Hf2 Nb1 O8 Ti1 (Cmmm) was studied in MACE-MPA-0 (machine-learned potential), where its softest optical mode frequency at q = 0 (negative if unstable) equals -48.89 cm-1.